Compound & Space group & Case & Functional & Remark & Result \\
\hline
(0001) LaF$_{3}$ & - & ligand transfer F* + MoO2Cl2 → Cl* + MoO2FCl, which hands Cl to a top La atom (originally bonded to 9 F), 1.33 nm² cell & transition-state theory on ωB97M-V//r2SCAN+rVV10 & r2SCAN+rVV10 missed its lab check on barriers; a higher saddle may lie on the way; a lower path may exist; the products lie above the transition state & log10(k/s⁻¹) from the adsorbed state at 150 °C 10.5; log10(k/s⁻¹) from the adsorbed state at 250 °C 10.9; log10(k/s⁻¹) from the adsorbed state at 350 °C 11.1 \\
bare rutile GeO$_{2}$(110) & - & ordered monolayer of the phosphonic acid C4H11O3P (R-PO(OH)2 → RPO3H* + H*, R = butyl, H* on a surface anion), 4.2 molecules per nm², 3 per cell & rev-vdW-DF2 & not checked against measurements; sensitive to the slab's thickness; not every molecule is bonded to the surface; protons moved, so the layer isn't quite the equation's product & per-molecule reaction energy ΔE$_{r}$ (from the uncoated surface and gaseous reactant, ΔE$_{r}$ < 0 favorable) -2.64 eV; areal reaction energy ΔE/A (uncoated surface and gas as reference, ΔE < 0 favorable) -11.1 eV/nm² \\
NiAl & No. 221 & Sc diffusion via vacancies, on Ni's site, paired with a vacancy of Ni & PBEsol on r2SCAN geometries & the same calculation in r2SCAN missed its lab check; an upper bound & activation energy of diffusion at a fixed vacancy concentration 2.50 eV \\
β-SiC & - & substitutional Ni impurity at the Si site, 3C polytype, charge +1, spin 1/2, about C3v symmetry, nucleus: Si with 4 C at 1.87 to 1.91 Å, 3.08 Å from the atom with the most spin, mean of 6 alike & r2SCAN on HSE06 geometries & - & net spin within the atom's Voronoi cell 0.001 electrons \\
α-cristobalite SiO$_{2}$(101) surface with a coverage of 4.9 Cl/nm² & - & etch step (*O)SiCl3 + HCl(g) → *OH + SiCl4(g) (HCl breaking the last Si-O back bond; once the site has reacted with 2 HCl), 1.63 nm² cell & transition-state theory on HSE06-D3(BJ)//r2SCAN+rVV10 with a ωB97M-V cluster correction & r2SCAN+rVV10 missed its lab check on barriers & log₁₀[r(1 Torr, 25 °C)/s⁻¹] for reaction from the gas phase (r per free site) -20.9; log₁₀[r(1 Torr, 250 °C)/s⁻¹] for reaction from the gas phase (r per free site) -11.1; log₁₀[r(1 Torr, 600 °C)/s⁻¹] for reaction from the gas phase (r per free site) -5.8; log10(k/s⁻¹) for barrier crossing from the adsorbed state at 25 °C -15.4; log10(k/s⁻¹) for barrier crossing from the adsorbed state at 250 °C -4.3 \\
SiH$_{3}$SiH$_{2}$SiH$_{2}$/Si-terminated NbSi$_{2}$(10$\bar{1}$2) with an Cl precoverage of 9.1 nm⁻² & - & 1.53 nm² cell & RPBE//rev-vdW-DF2 & the same calculation in rev-vdW-DF2 missed its lab check on clean surfaces; the surface itself rearranges; the layer rearranges into a higher form than its reference, and a lower one may exist; an adsorbed state may be short-lived; the layer has a lower arrangement that the search missed; the search may have missed a lower arrangement of the layer; may include a further rebuilding of the surface & adsorption energy penalty vs. the clean surface (positive = weaker binding) 0.67 eV \\
Si & Fd-3m & Pd on Si's site at the Frank partial of interstitial type, Burgers vector 1/3⟨111⟩, line along ⟨110⟩, fault plane (111), core structure: 5/7 ring, with every atom fourfold, one defect per 15.4 Å of line & DFT-r2SCAN & this method missed its lab check & binding energy to the dislocation in charge state 0 (positive = attractive) 1.66 eV \\
Al(acac) adsorbed on Al/Cu-terminated η2-CuAl(001) (axes b < c < a) & - & acac: acetylacetonate & rev-vdW-DF2 & - & shortest Al–Cu bond length between adsorbate and surface 2.52 Å; nearest-neighbour distance from adsorbate Al to surface Al 2.73 Å; shortest O–Al bond length between adsorbate and surface 1.86 Å; shortest C–Al bond length between adsorbate and surface 2.16 Å; length of the longest C-C bond within the adsorbed species 1.52 Å; largest Al-O bond length inside the adsorbate 1.90 Å \\
N(CH$_{3}$)$_{2}$ adsorbed on Al-terminated D023-ZrAl$_{3}$(110) & - & - & rev-vdW-DF2 & - & sum of net atomic Bader charges over the adsorbate -0.92 e; ΔΦ (after minus before adsorption) at one adsorbate per 1.47 nm² -0.36 eV; maximum harmonic vibrational wavenumber of the adsorbate 3002 1/cm \\
Sr-doped, O-deficient tetragonal Hf$_{0.25}$Zr$_{0.75}$O$_{2}$ (P42/nmc) with Sr on 6.25% of cation sites and compensating vacancies on 3.12% of O sites & - & stress-free, one quasi-random Zr23Hf7Sr2O62 cell & DFT-r2SCAN & the same calculation in r2SCAN+rVV10 missed its lab check; the tetragonal cell is distorted, and is tetragonal only on average; nearer to cubic than to tetragonal & relative energy with respect to the ferroelectric Pca2_1 phase -23.9 meV per formula unit \\
shorted parallel-plate capacitor made of (0001)-oriented WZ Zn$_{0.67}$Mg$_{0.33}$O and (111)-oriented, vanadium-terminated VN electrodes & - & 8 cation planes thick, ordered alloy with zigzag chains of the rarer cation, rock-salt VN strained to fit the film, single domain & r2SCAN+rVV10 & the same calculation in HSE06 missed its lab check; an electrode reconstructed; an interface reacted; carriers spilled into the film in r2SCAN+rVV10, so barriers and fields reflect a pinned band edge, not the interface & E$_{C}$ − E$_{F}$ at the interface that the polarisation points away from -1.25 eV; electron barrier height for polarization directed toward the interface 0.55 eV; φ$_{Bp}$ at the interface where P points from the electrode into the film 3.36 eV; hole SBH at the interface on the head side of the polarization vector 1.56 eV \\
RuSi & No. 221 & substitutional Cr impurity at the Si site, rich limits set by the pure elements or spontaneous vacancies, ignoring other compounds & RPBE on r2SCAN geometries & not checked against measurements & Cr impurity formation energy in the Ru-rich limit, referenced to bulk Cr 0.39 eV; Cr impurity formation energy in the Si-rich limit, referenced to bulk Cr 0.86 eV \\
bare GaN(10-10) & - & band of the antisymmetric C-H stretch of CH3 bonded to Si (the 2nd highest in wavenumber of 3 such; 2 modes per cell) at the reacting site after the step SiMe3(NMe2) → SiMe3* + NMe2*, 1.0 nm² cell & DFT-PBEsol & the product may have lower forms & bond length averaged over the stretching bonds 1.105 Å \\
SiFI2 adsorbed on Mo/Si-terminated tetragonal MoSi2(110) & - & - & rev-vdW-DF2 & - & shortest Si–Mo bond length between adsorbate and surface 2.46 Å; nearest-neighbour distance from adsorbate Si to surface Si 2.81 Å; shortest I–Mo bond length between adsorbate and surface 2.87 Å; F–Si bond length in the adsorbate 1.62 Å; largest Si-I bond length inside the adsorbate 2.84 Å \\
perovskite SrHfO3 with 1 In for Hf and 1 interstitial H in 8 formula units & - & lowest arrangement found, stress-free, space group P1, pseudocubic axes a ≤ b ≤ c, single domain at 0 K and fixed strain & r2SCAN+rVV10 with PBEsol's Born charges and ε∞ & not checked against measurements & c-axis relative permittivity between −1 and +1 MV/cm 28.3; field-induced polarization at 1 MV/cm along c (stiffer field polarity) 2.41 μC cm⁻²; stored energy density U for a 1 MV/cm field in the less polarizable sense of the c axis 1.20 J/cm³; P$_{ind}$ (1 MV/cm, c axis, softer polarity) 2.42 μC cm⁻²; W$_{st}$ at 1 MV/cm (field along the softer of ±c) 1.20 J/cm³ \\
zircon-type HfSiO$_{4}$ & - & complex of a substitutional N impurity at the O site and a substitutional B impurity at the Si site, in its lowest form at each charge & DFT-HSE06 & not checked against measurements & V$_{rel}$ (q = -1, E$_{F}$ = VBM) -4.0 Å³; relaxation volume in charge state -1 with the Fermi level at the conduction band minimum -8.0 Å³ \\